Computed values

At the TM level, CaMgO4 (space group R-3, #148) (P-1 site ordering, fraction of unlike pairs = 50%) (remark: doubtful: it includes the strain energy of another functional's geometry) shows an energy relative to the P21/c order of 32.59 meV/atom. According to TPSS, ordered Sn0.5Ge0.5Se (space group P21/m, #11) (remark: doubtful: it includes the strain energy of another functional's geometry) has an energy relative to the P21/c order of 7.830 meV/atom.